When Ba3TaHf2O9 [P4/mmm] is calculated with GGA-PBE, the formation energy is -3.20 eV atom⁻¹. When Hg₇SeSTe₅ [Cm, no. 8] is calculated with GGA-PBEsol (remark: doubtful: it includes the strain energy of another functional's geometry), the formation energy is -0.17 eV atom⁻¹. When HfZrTiN3 [P-3m1] (P-3m1 order with 33% unlike pairs) is calculated with GGA-PBEsol, the formation energy is -1.94 eV atom⁻¹. We ran GGA-PBE on TaNbCN [P-6, no. 174] and found that its formation energy is -0.71 eV atom⁻¹. When PdRu [P4/mmm, no. 123] is calculated with PET-OMat-S (machine-learned potential), the formation energy is 0.27 eV atom⁻¹. We ran DFT-LDA on PtPdGe [P-62m, no. 189] (remark: doubtful: it includes the strain energy of another functional's geometry) and found that its formation energy is -0.47 eV atom⁻¹. We ran PET-MAD-S 1.6 (machine-learned potential) on GaAlBP3 [P3m1] and found that its formation energy is -0.33 eV atom⁻¹. When KCuH₃ [Pm-3m, no. 221] is calculated with PET-OMat-S (machine-learned potential), the formation energy is 0.03 eV atom⁻¹.